Calculated properties

SCAN predicts that BaPd2Bi2 (space group P4/mmm) (remark: doubtful: it includes the strain energy of another functional's geometry) has a formation enthalpy of -0.57 eV/atom. DFT-PBE predicts that Cs₂PtC₂ (space group P-3m1) has a formation enthalpy of -0.14 eV/atom. DFT-PBEsol predicts that Ga₃Al₂P₃As₂ (space group R3m) has a formation enthalpy of -0.42 eV/atom. PET-OMAD-S (machine-learned potential) predicts that BePb₂S₂Se (space group P3m1) has a formation enthalpy of -0.43 eV/atom. rSCAN predicts that HfTiN2 (space group P-6m2) (remark: doubtful: it includes the strain energy of another functional's geometry) has a formation enthalpy of -1.89 eV/atom. PET-MAD-S 1.6 (machine-learned potential) gives Ta₂W₂Se₅Te₃ (space group P3m1) (remark: doubtful: it includes the strain energy of another functional's geometry) a formation enthalpy of -0.55 eV/atom. DFT-PBE gives Ta3NbO10 (space group Pm) a formation enthalpy of -2.82 eV/atom. rev-vdW-DF2 gives RuNiGe (space group P6₃/mmc) (remark: doubtful: it includes the strain energy of another functional's geometry) a formation enthalpy of -0.08 eV/atom. PBE+D4 predicts that Ga₂NP (space group P-6m2) (remark: doubtful: it includes the strain energy of another functional's geometry) has a formation enthalpy of 0.39 eV/atom. DFT-PBEsol predicts that Si₂CSn (space group Pmm2) (remark: doubtful: it includes the strain energy of another functional's geometry) has a formation enthalpy of 0.46 eV/atom. DFT-PBE gives HfZr₂CN₂ (space group I4mm) a formation enthalpy of -1.53 eV/atom. DFT (r2SCAN) gives ScRe₆Sn₆ (space group P6/mmm) (remark: doubtful: it includes the strain energy of another functional's geometry) a formation enthalpy of 0.27 eV/atom.